| Crystal | Space group | System | Functional | Remark | Result |
|---|---|---|---|---|---|
| In$_{3}$AlAs$_{4}$ | No. 215 | B at the As position, an ordered alloy, in the growth that favours it most, with chemical potentials relative to the elements of -0.12 eV for B and -0.72 eV for As | r²SCAN+rVV10 with HSE06 band edges | not checked against measurements | E$_{f}$(q = -1, E$_{F}$ = E$_{VBM}$) 3.39 eV; E$_{f}$(q = -2, E$_{F}$ = E$_{VBM}$) 3.87 eV; defect formation energy at mid-gap 2.84 eV |
| bare Mo(110) surface | - | reaction MoCl5 → MoCl4* + Cl* at a full inhibitor layer of 1-octanethiol (bound by OctSH → C8H17S* + ½ H2; 5.9 per nm²), 1.54 nm² cell | optB88-vdW//r²SCAN+rVV10 | not checked against measurements; the top may be a constrained point on the way into the layer | E$_{TS}$ − E(separated reactants) 2.63 eV |
| zinc(II) oxide (ZnO) | - | vacant Zn lattice site, charge -2, no free-carrier scattering, 1e20 defects/cm³, averaged over directions | PBEsol (partly with r²SCAN force constants) + T-matrix and Boltzmann transport | the same calculation in r2SCAN missed its lab check on dopants that give free carriers; the defect's scattering is probably a little low; a lower structure may have been missed; this charge state may not be the stable one; rough, as an atom is too loosely held to be harmonic | lattice contribution to the thermal conductivity at 200 K 28.5 W/m·K; lattice contribution to the thermal conductivity at 400 K 17.2 W/m·K; lattice contribution to the thermal conductivity at 600 K 12.2 W/m·K |
| a-Ga-Zn-O (cation ratio Ga:Zn = 1:5) | - | O atom (bonded to 4 Zn; to 3 Zn without the defect; 2.80 Å from the defect) at interstitial H (charge -1; as H on metal; nearest metals Zn at 1.6 Å, Zn at 1.7 Å, Zn at 3.2 Å, Zn at 3.2 Å and Zn at 3.2 Å) | r2SCAN | not checked against measurements; a learned potential made the glass; usually not the lowest form at this charge; without the cell's charged background, about 0.2 eV higher per unit of positive charge; with the core hole its sign may differ | O 1s binding energy shift in the initial-state approximation, relative to the O mean in the pristine film -0.65 eV; initial-state contribution to the O 1s binding energy shift, referenced to the same atom with no defect present -0.28 eV |
| In-Ga-Zn oxide (amorphous, 2:1:3 metal atomic ratio) | - | O atom (bonded to 2 In and 1 Zn; 3.09 Å from the defect) at interstitial H (charge -1; as H on metal; nearest metals Zn at 1.6 Å, Zn at 1.9 Å, Zn at 2.1 Å, Zn at 2.3 Å and Zn at 3.0 Å) | LAK on r²SCAN geometries | such values missed their lab check; a learned potential made the glass; usually not the lowest form at this charge | ¹⁷O C_Q 3.78 MHz |
| bond scission in a free Pt(CO)$_{2}$(PH$_{3}$) molecule to form Pt(CO)$_{2}$ and PH$_{3}$ | - | - | r²SCAN-D4//ωB97X-D3(BJ) | not checked against measurements | bond dissociation energy at 0 K 1.04 eV |
| Ta(CH3OH)(NH) adsorbed on N-terminated ε-TaN(10-11) | - | - | rev-vdW-DF2 | - | minimum adsorbate–surface Ta–N distance 2.09 Å; nearest-neighbor distance from adsorbate Ta to surface Ta 2.69 Å; minimum adsorbate–surface N–Ta distance 2.17 Å; intra-adsorbate C–H bond length 1.10 Å; intra-adsorbate Ta–O bond length 2.18 Å; intra-adsorbate C–O bond length 1.45 Å |
| wurtzite-phase AlN(0001) capacitor with SrO-terminated SrVO$_{3}$(001) top and bottom electrodes shorted together | - | 8 cation planes thick, cubic perovskite SrVO3 strained to fit the film, single domain | PBEsol with a finer k-mesh on r²SCAN+rVV10 geometries | the same calculation in r2SCAN+rVV10 missed its lab check; an electrode reconstructed; an interface reacted; sensitive to spin; a band edge is near the Fermi level in r2SCAN+rVV10, so carriers may spill into the film; includes any change in the interface's bonding | electron barrier change ΔΦ$_{n}$ upon polarization switching (away from the electrode minus toward it) 4.01 eV |
| gas-phase dissociation InMe(NEt2)⁺ → InMe⁺ + NEt2 | - | - | ωB97M-V//ωB97X-D3(BJ) | not checked against measurements | energy of dissociation at 0 K 2.76 eV |
| rutile TiO2 with 1 Al for Ti and 1 Cl for O in 8 formula units | - | lowest arrangement found, stress-free, space group Cm, the ideal rutile cell's axes a ≤ b | PBEsol | not checked against measurements; the cell is polar, so this may be a frozen ferroelectric's response; undoped rutile TiO2 comes out much too soft; includes local shifts around the defects | ionic polarization calculated from formal charges 25.5 μC/cm2 |
| gaseous AgO⁻ | - | triplet, anion of: silver monoxide | ωB97X-D3(BJ) | - | Hirshfeld atomic charge of Ag -0.46 e; Hirshfeld atomic charge of O -0.55 e; integrated spin density on the Ag atom (Hirshfeld partitioning) 0.94; integrated spin density on the O atom (Hirshfeld partitioning) 1.06 |
| trimethylsilyl chloride adsorbed on the bare (110) surface of InP | - | coverage 0.68 per nm², intact | HSE06-D3//r²SCAN+rVV10 | the same calculation in r2SCAN+rVV10 missed its lab check | binding energy to the surface (negative if bound) -0.83 eV |
| ZrCl$_{2}$ + F⁺ + 2e⁻ channel in the electron ionization of gas-phase ZrFCl$_{2}$ | - | - | PBE0-D3(BJ)//ωB97X-D3(BJ) | not checked against measurements | thermodynamic threshold energy at 0 K 24.11 eV |
| moly disilicide (MoSi$_{2}$) | No. 139 | isolated [100] nanowire with a diameter of 1.26 nm, made, 30 atoms per repeat, as Mo10Si20 | PBEsol on rescaled r²SCAN geometries | this method missed its lab check on elements' work functions | work function Φ 4.65 eV |
| the gas-phase reaction MoOF4 + Si(OH)(OSiH3)3 → MoO(OSi(OSiH3)3)F3 + HF | - | second reactant: a molecular model of a lone silanol; surface modeled: silica | r²SCAN-D4//ωB97X-D3(BJ) | not checked against measurements; the new group bends back onto the metal, which a surface may not allow | Δ$_{r}$H(298 K) -5.3 kJ mol⁻¹ |
| hydroxylated (0001) surface of α-Al$_{2}$O$_{3}$ with a bridging OH density of 15.3 nm⁻² | - | reaction O-H* + O-AlCl2* → (O)2AlCl* + HCl (later ligand exchange; following O-H* + AlCl3 → O-AlCl2* + HCl; the grafted Al is bonded to one O and two OH of the surface), 1.37 nm² cell | HSE06-D3(BJ)//r²SCAN+rVV10 | r2SCAN+rVV10 missed its lab check on barriers; the saddle covers only part of the step | E$_{a}$ 0.55 eV; backward barrier from the adsorbed products 0.13 eV; ΔE‡_overall, largest rise from any state to a subsequent one, desorption step included 0.89 eV |
| gaseous ZrF4(OH2) | - | name: aquatetrafluorozirconium | ωB97M-V//ωB97X-D3(BJ) | not checked against measurements; probably too low, as the hole spreads too widely | ionisation energy (vertical) 13.79 eV |
| near-interface indium dangling bond (backed by two phosphorus atoms and one oxygen atom) in a stack of HfO$_{2}$ on indium-terminated InP(001) | - | 0.9 Å into the InP from interface 2, the lower cation-terminated (001) face of InP against HfO2, total charge 0, reaction: In• + H2 → In-H + H | HISS + transition-state theory with a kT/h prefactor | one path at one site in one model; the dangling bond's spin starts on another atom; the released atom ends up bonded, not free; not checked against measurements | log10 of the ZPE-corrected forward rate constant in s⁻¹ at 125 °C -10.0; log10 of the ZPE-corrected forward rate constant in s⁻¹ at 400 °C -0.4; log10 of the reverse-reaction rate per second with zero-point vibrational energy correction, 125 °C 4.0; log10 of the reverse-reaction rate per second with zero-point vibrational energy correction, 400 °C 7.8 |
| In-Ga-Zn oxide (amorphous, 1:3:2 metal atomic ratio) | - | O atom (bonded to 3 Ga; 3.12 Å from the defect) at an O vacancy holding one H (charge -1; as H on metal; the missing O was bonded to 2 Ga and 1 Zn; nearest metals Zn at 1.9 Å, Ga at 2.0 Å, Ga at 2.7 Å, Ga at 3.2 Å and In at 3.4 Å) | LAK on r²SCAN geometries | such values missed their lab check; a learned potential made the glass; metals trap two of the electrons, and in HSE06 such forms are almost never as stable as charge +1 | ¹⁷O C_Q 4.74 MHz |
| bond-breaking step HCHO* → CH$_{2}$* + O* on fluorine-precovered iridium (111), 13.6 F nm⁻² | - | 1.03 nm² cell | r²SCAN+rVV10//rev-vdW-DF2 | the same calculation in rev-vdW-DF2 missed its lab check on clean surfaces' barriers; the barrier may be too high, as the path starts above the reactants' lowest state; the clean surface's value is doubtful | ΔE$_{TS}$ relative to the clean surface (gas-phase reference for both) -0.08 eV |
| hydrogen interstitial (H_i) in a-In-Ga-Zn-O with In:Ga:Zn = 4:2:3 | - | 168-atom sample no. 6, Fermi level at the conduction band minimum, against ½H2 | DD-PBE0 | a learned potential made the glass; not checked against measurements; includes a lasting rearrangement of the glass | formation energy at the energetically preferred site for a hydroxyl beside a pair of trapped electrons, net charge -1 -0.10 eV |
| amorphous Si$_{3}$N$_{4}$ film surface with NH$_{2}$ and NH site densities of 4.3 and 4.3 nm⁻², respectively | - | reaction [C2H2O2]H* + RuO4 → [C2H2O2]ORuO2(OH)* at a full inhibitor layer of acetic acid (bound by AcOH + NH2* → C2H3O2* + NH3; 4.3 per nm²), 1.16 nm² cell | rev-vdW-DF2//r²SCAN+rVV10 | not checked against measurements; its edge-sharing tetrahedra may be unusually reactive; one patch of a glass that a learned potential made; the slab has a lower form | ΔE, separated reactants → adsorbed products -0.84 eV |
| SnHI⁻ formation by electron attachment to gas-phase SnH$_{2}$I with loss of a neutral hydrogen atom | - | - | PBE0-D3(BJ)//ωB97X-D3(BJ) | not checked against measurements | thermodynamic threshold energy at 0 K -0.02 eV |
| reaction Ni(acac)2* → Ni(CH3C(O)CC(CH3)O)(acac)* + H* on Al/Ni-terminated NiAl(110) precovered with 21.9 Ni per nm² | - | 1.64 nm² cell, acac: acetylacetonate | r²SCAN+rVV10//rev-vdW-DF2 | the same calculation in rev-vdW-DF2 missed its lab check on clean surfaces' barriers; may include the slab's own magnetism; the program warned about an electronic state; the surface itself rearranges | forward barrier E$_{a}$,fwd, referenced to the adsorbed reactant 1.01 eV |
| bare Ru(0001) | - | reaction CoCp(CO)2 → Co(C5H5)(CO)* + CO* (CoCp(CO)2 = dicarbonyl(cyclopentadienyl)cobalt) at a full inhibitor layer of butanethiol (bound by BuSH → C4H9S* + ½ H2; 5.7 per nm²), 1.57 nm² cell | rev-vdW-DF2//r²SCAN+rVV10 | not checked against measurements; a spectator ligand has slipped on or left its metal; the inhibitors move aside, over an unknown barrier | ΔE, separated reactants → adsorbed products 2.14 eV |
| InGaZnO$_{4}$ in the amorphous phase | - | In atom (bonded to 4 O and 1 H; to 5 O without the defect; 2.00 Å from the defect) at an O vacancy holding one H (charge +1; as H on metal; the missing O was bonded to 3 In and 1 Zn; nearest metals Zn at 1.8 Å, In at 2.1 Å, In at 2.4 Å, In at 2.5 Å and Ga at 3.6 Å) | r2SCAN | not checked against measurements; a learned potential made the glass; without the cell's charged background, about 0.2 eV higher per unit of positive charge; with the core hole its sign may differ | In 1s binding energy shift in the initial-state approximation, relative to the In mean in the pristine film 0.74 eV; initial-state contribution to the In 1s binding energy shift, referenced to the same atom with no defect present 0.48 eV |
| SiGe (F-43m) at a substitutional Bi doping level of 3.7×10²⁰ cm⁻³ (Si-site dopant fraction x = 1.56%) | - | ordered alloy, periodic array of neutral dopants, at the undoped r2SCAN lattice, no spin-orbit coupling | LAK on r²SCAN geometries | the same calculation in HSE06 missed its lab check | E$_{F}$ − E$_{V}$ 1.192 eV |
| interstitial Cs in a-SiN:H with 20 at.% H | - | Fermi level at mid-gap | r²SCAN+rVV10 on r²SCAN geometries | not checked against measurements; the glass is a bond-switching model; the guest binds to a flaw of the glass in some cells | charge state with the lowest formation energy 1 e |
| dissociative ionization of gaseous B$_{2}$(OH)$_{4}$ by electron impact to give HOBB(OH)$_{2}$ + OH⁺ + 2 e⁻ | - | parent molecule: tetrahydroxydiboron | ωB97M-V//ωB97X-D3(BJ) | not checked against measurements | thermodynamic threshold energy at 0 K 19.31 eV |
| amorphous Ta$_{2}$O$_{5}$ surface bearing 4.7 OH groups per nm² | - | tricarbonyl(trimethylenemethane)ruthenium adsorbed on a full inhibitor layer of acetic acid (bound by AcOH + OH* → C2H3O2* + H2O; 3.9 per nm²), 1.27 nm² cell | ωB97M-V//r²SCAN+rVV10 | not checked against measurements; one patch of a glass that a learned potential made; the slab has a lower form | adsorption energy of the intact molecule, negative when bound -0.94 eV |
| antiparallel bilayer of ZrSe2 on GaSe with its upper layer shifted 1/6 of the cell's long diagonal from AbbA AcB stacking | - | sites lettered from the bottom, anions in capitals, strained to a common lattice, AbbA BaC is at 1/3 | r²SCAN+rVV10 | not checked against measurements | energy difference from the AbbA BaC stacking order 36.57 meV per unit cell; interlayer distance between facing atomic planes 3.553 Å; potential step (top vacuum minus bottom vacuum) -109.3 mV |
| 4H-carborundum | - | H–P defect pair ($\mathrm{H_{i}}$–$\mathrm{P_{Si}}$), 4H polytype, charge 0, on the Si site with 4 C at 1.89 to 1.90 Å | r2SCAN | - | Bader partial charge q on one carbon atom lying 1.8 Å from the defect center -2.44 e; average Bader charge of 2 C atoms 1.9 Å from the defect center -2.46 e; average Bader charge of 2 Si atoms 2.3 Å from the defect center 2.72 e; average Bader charge of 2 Si atoms 2.7 Å from the defect center 2.73 e; mean Bader charge on the 3 C atoms in the lower-valued of 2 groups at 2.8 Å from the defect centre -2.71 e; net Bader charge of one carbon atom located 2.8 Å from the center of the defect, for the higher-valued of 2 kinds of site there -2.38 e |